Calculated properties

LAK on r²SCAN geometries run on a-In–Ga–Zn–O with cation ratio In:Ga:Zn = 1:1:2, O atom (bonded to 1 In, 1 Ga and 2 Zn; 3.20 Å from the defect) at an O vacancy (charge 0; the missing O was bonded to 2 In and 2 Zn; nearest metals Zn at 1.6 Å, In at 1.9 Å, In at 2.4 Å, Zn at 2.6 Å and Ga at 3.3 Å) (remark: such values missed their lab check; a learned potential made the glass) finished: ¹⁷O QCC (C_Q) = 3.62 MHz
DFT (r2SCAN) run on a-In–Ga–Zn–O with cation ratio In:Ga:Zn = 3:2:1, O atom (bonded to 3 In and 1 Ga; 3.72 Å from the defect) at interstitial H (charge -1; as H on metal; nearest metals In at 1.8 Å, In at 2.2 Å, Zn at 2.8 Å, In at 3.2 Å and Ga at 3.4 Å) (remark: such values missed their lab check; a learned potential made the glass; usually not the lowest form at this charge) finished: ¹⁷O QCC (C_Q) = 3.32 MHz, ηQ = 0.88
LAK on r²SCAN geometries run on amorphous In-Ga-Zn oxide (In:Ga:Zn = 10:1:1), O atom (bonded to 2 In and 1 Ga; to 3 In and 1 Ga without the defect; 3.22 Å from the defect) at an O vacancy holding one H (charge +1; as H on metal; the missing O was bonded to 2 Ga and 1 Zn; nearest metals Ga at 1.8 Å, Zn at 1.9 Å, Ga at 2.8 Å, Ga at 3.2 Å and In at 3.5 Å) (remark: such values missed their lab check; a learned potential made the glass) finished: ¹⁷O QCC (C_Q) = 4.15 MHz
HSE06 on r²SCAN geometries run on a-In–Ga–Zn–O with cation ratio In:Ga:Zn = 1:3:6, O atom (bonded to 4 Zn; 3.19 Å from the defect) at an O vacancy holding one H (charge +1; as H on metal; the missing O was bonded to 1 Ga and 3 Zn; nearest metals Zn at 1.7 Å, Zn at 2.1 Å, Ga at 2.7 Å, Zn at 2.7 Å and Ga at 3.5 Å) (remark: such values missed their lab check; a learned potential made the glass) finished: ¹⁷O QCC (C_Q) = 1.65 MHz
DFT (r2SCAN) run on a-In–Ga–Zn–O with cation ratio In:Ga:Zn = 1:4:1, O atom (bonded to 3 Ga; 3.30 Å from the defect) at interstitial H (charge -1; as H on metal; nearest metals Ga at 1.6 Å, Zn at 2.4 Å, Ga at 2.8 Å, Zn at 2.9 Å and Ga at 3.0 Å) (remark: such values missed their lab check; a learned potential made the glass; usually not the lowest form at this charge) finished: ¹⁷O QCC (C_Q) = 5.20 MHz, ηQ = 0.46
DFT (r2SCAN) run on amorphous In-Zn oxide (In:Zn = 1:3), O atom (bonded to 2 In and 2 Zn; 3.09 Å from the defect) at an O vacancy with one H 4.1 Å away (charge -1; as H on metal; the missing O was bonded to 1 In and 3 Zn; the metals nearest to the vacant site are In at 1.4 Å, Zn at 1.8 Å, Zn at 2.1 Å, Zn at 2.7 Å and Zn at 3.3 Å) (remark: such values missed their lab check; a learned potential made the glass; it may ionize in a larger cell; metals trap two of the electrons, and in HSE06 such forms are almost never as stable as charge +1; the sign means little, as η is near 1) finished: ¹⁷O QCC (C_Q) = -1.52 MHz, ηQ = 0.91
LAK on r²SCAN geometries run on amorphous indium zinc oxide with an atomic In:Zn ratio of 5:1, O atom (bonded to 4 In; 3.22 Å from the defect) at interstitial H (charge -1; as a hydroxyl; nearest metals Zn at 2.4 Å, Zn at 2.4 Å, Zn at 2.5 Å, In at 2.5 Å and In at 3.1 Å) (remark: such values missed their lab check; a learned potential made the glass; metals trap two of the electrons, and in HSE06 such forms are almost never as stable as charge +1; includes a lasting rearrangement of the glass) finished: ¹⁷O QCC (C_Q) = 1.28 MHz
DFT (r2SCAN) run on a-In–Ga–Zn–O with cation ratio In:Ga:Zn = 1:3:2, O atom (bonded to 1 In, 2 Ga and 1 Zn at 1.85 to 2.42 Å), pristine structure from quench run 8 (remark: such values missed their lab check; a learned potential made the glass) finished: ¹⁷O QCC (C_Q) = 2.96 MHz, ηQ = 0.88
HSE06 on r²SCAN geometries run on Ga2O3 in the amorphous state, O atom (bonded to 3 Ga at 1.84 to 2.01 Å), pristine structure from quench run 7 (remark: such values missed their lab check; a learned potential made the glass) finished: ¹⁷O QCC (C_Q) = 6.84 MHz
LAK on r²SCAN geometries run on a-In–Ga–Zn–O with cation ratio In:Ga:Zn = 5:1:6, O atom (neighbours Zn at 1.94 Å (which has 3 O), Zn at 1.98 Å (4 O), Zn at 1.98 Å (4 O), In at 2.16 Å (5 O); 3.17 Å from the defect) at an O vacancy (charge +2; the missing O was bonded to 1 In and 2 Zn; nearest metals In at 2.2 Å, Zn at 2.7 Å, Zn at 2.8 Å, Zn at 2.8 Å and Zn at 3.0 Å) (remark: such values missed their lab check; a learned potential made the glass; includes a lasting rearrangement of the glass; the sign means little, as η is near 1) finished: ¹⁷O QCC (C_Q) = -2.26 MHz, ηQ = 0.90
DFT (r2SCAN) run on amorphous Ga-Zn oxide (Ga:Zn = 2:1), O atom (bonded to 2 Ga and 1 Zn at 1.83 to 1.99 Å) (the lower in coupling of 2 such), defect-free, quenched sample 4 (remark: such values missed their lab check; a learned potential made the glass) finished: ¹⁷O QCC (C_Q) = 4.50 MHz, ηQ = 0.72
DFT (r2SCAN) run on In2O3 in the amorphous state, O atom (bonded to 4 In; 2.49 Å from the defect) at an O vacancy (charge +2; the missing O was bonded to 3 In; nearest metals In at 2.2 Å, In at 2.4 Å, In at 2.6 Å, In at 3.0 Å and In at 3.4 Å) (remark: such values missed their lab check; a learned potential made the glass) finished: ¹⁷O QCC (C_Q) = 2.39 MHz, ηQ = 0.60
DFT (r2SCAN) run on amorphous In-Ga oxide (In:Ga = 1:2), O atom (bonded to 1 In and 2 Ga; 2.88 Å from the defect) at an O vacancy holding one H (charge -1; as H on metal; the missing O was bonded to 3 Ga; nearest metals Ga at 1.9 Å, Ga at 2.1 Å, Ga at 2.4 Å, Ga at 2.7 Å and Ga at 3.4 Å) (remark: such values missed their lab check; a learned potential made the glass; it may ionize in a larger cell; metals trap two of the electrons, and in HSE06 such forms are almost never as stable as charge +1) finished: ¹⁷O QCC (C_Q) = 3.80 MHz, ηQ = 0.53
HSE06 on r²SCAN geometries run on amorphous In-Zn oxide (In:Zn = 2:1), O atom (bonded to 2 In and 1 Zn; 3.37 Å from the defect) at interstitial H (charge -1; as a hydroxyl; nearest metals In at 2.4 Å, In at 2.5 Å, Zn at 2.6 Å, In at 2.7 Å and In at 2.8 Å) (remark: such values missed their lab check; a learned potential made the glass; it may ionize in a larger cell; metals trap two of the electrons, and in HSE06 such forms are almost never as stable as charge +1; includes a lasting rearrangement of the glass) finished: ¹⁷O QCC (C_Q) = 3.70 MHz
DFT (r2SCAN) run on a-In–Ga–Zn–O with cation ratio In:Ga:Zn = 2:1:2, O atom (bonded to 1 In, 1 Ga and 1 Zn; 2.91 Å from the defect) at interstitial H (charge -1; as H on metal; nearest metals Ga at 1.7 Å, In at 1.8 Å, Zn at 3.0 Å, In at 3.0 Å and Zn at 3.1 Å) (remark: such values missed their lab check; a learned potential made the glass; usually not the lowest form at this charge; includes a lasting rearrangement of the glass) finished: ¹⁷O QCC (C_Q) = 5.61 MHz, ηQ = 0.09
DFT (r2SCAN) run on amorphous indium gallium oxide with an atomic In:Ga ratio of 1:5, O atom (bonded to 1 In and 2 Ga; 3.41 Å from the defect) at an O vacancy (charge 0; the missing O was bonded to 1 In and 2 Ga; nearest metals Ga at 1.5 Å, Ga at 1.7 Å, In at 2.2 Å, Ga at 3.5 Å and Ga at 3.6 Å) (remark: such values missed their lab check; a learned potential made the glass) finished: ¹⁷O QCC (C_Q) = 4.28 MHz, ηQ = 0.87
DFT (r2SCAN) run on amorphous gallium zinc oxide with an atomic Ga:Zn ratio of 1:2, O atom (bonded to 2 Ga and 1 Zn; 3.02 Å from the defect) at interstitial H (charge -1; as H on metal; nearest metals Ga at 1.6 Å, Zn at 1.7 Å, Zn at 2.8 Å, Ga at 3.1 Å and Zn at 3.4 Å) (remark: such values missed their lab check; a learned potential made the glass; usually not the lowest form at this charge; includes a lasting rearrangement of the glass) finished: ¹⁷O QCC (C_Q) = 5.19 MHz, ηQ = 0.56
DFT (r2SCAN) run on amorphous indium zinc oxide with an atomic In:Zn ratio of 1:2, O atom (bonded to 1 In and 3 Zn; 2.56 Å from the defect) at an O vacancy holding two H (charge 0; as two H on metals; the missing O was bonded to 2 In and 1 Zn; nearest metals Zn at 1.8 Å, In at 1.9 Å, In at 2.4 Å, In at 3.1 Å and Zn at 3.6 Å) (remark: such values missed their lab check; a learned potential made the glass; the sign means little, as η is near 1) finished: ¹⁷O QCC (C_Q) = -1.50 MHz, ηQ = 0.93
DFT (r2SCAN) run on a-In–Ga–Zn–O with cation ratio In:Ga:Zn = 1:2:1, O atom (bonded to 2 In, 1 Ga and 1 Zn; 2.87 Å from the defect) at interstitial H (charge +1; as a hydroxyl; nearest metals Ga at 2.3 Å, Ga at 2.6 Å, In at 2.7 Å, Ga at 2.8 Å and In at 3.0 Å) (remark: such values missed their lab check; a learned potential made the glass) finished: ¹⁷O QCC (C_Q) = -3.52 MHz, ηQ = 0.27
DFT (r2SCAN) run on amorphous gallium zinc oxide with an atomic Ga:Zn ratio of 1:1, O atom (bonded to 3 Ga and 1 Zn at 1.85 to 2.25 Å), pristine structure from quench run 4 (remark: such values missed their lab check; a learned potential made the glass) finished: ¹⁷O QCC (C_Q) = 3.72 MHz, ηQ = 0.75
HSE06 on r²SCAN geometries run on a-In–Ga–Zn–O with cation ratio In:Ga:Zn = 2:1:3, O atom (bonded to 1 In and 2 Zn at 1.90 to 2.12 Å), pristine structure from quench run 6 (remark: such values missed their lab check; a learned potential made the glass) finished: ¹⁷O QCC (C_Q) = 3.96 MHz
LAK on r²SCAN geometries run on a-In–Ga–Zn–O with cation ratio In:Ga:Zn = 2:3:1, O atom (bonded to 1 In and 2 Ga; 2.51 Å from the defect) at an O vacancy holding one H (charge -1; as H on metal; the missing O was bonded to 1 In and 2 Ga; nearest metals In at 1.8 Å, Ga at 1.8 Å, Ga at 2.4 Å, Zn at 2.8 Å and In at 2.9 Å) (remark: such values missed their lab check; a learned potential made the glass; metals trap two of the electrons, and in HSE06 such forms are almost never as stable as charge +1) finished: ¹⁷O QCC (C_Q) = 4.31 MHz
HSE06 on r²SCAN geometries run on amorphous gallium zinc oxide with an atomic Ga:Zn ratio of 5:1, O atom (bonded to 3 Ga; 3.74 Å from the defect) at interstitial H (charge -1; as H on metal; nearest metals Ga at 1.5 Å, Zn at 2.0 Å, Ga at 3.0 Å, Ga at 3.3 Å and Ga at 3.3 Å) (remark: such values missed their lab check; a learned potential made the glass; usually not the lowest form at this charge; includes a lasting rearrangement of the glass) finished: ¹⁷O QCC (C_Q) = 5.39 MHz
LAK on r²SCAN geometries run on low-density amorphous InGaZnO4 (5.24 g/cm³), O atom (bonded to 2 Ga and 1 Zn; to 1 In, 2 Ga and 1 Zn without the defect; 2.86 Å from the defect) at an O vacancy (charge +2; the missing O was bonded to 1 In, 1 Ga and 1 Zn; nearest metals Ga at 2.4 Å, In at 2.5 Å, Zn at 2.6 Å, Ga at 2.8 Å and Zn at 3.3 Å) (remark: such values missed their lab check; a learned potential made the glass) finished: ¹⁷O QCC (C_Q) = -3.08 MHz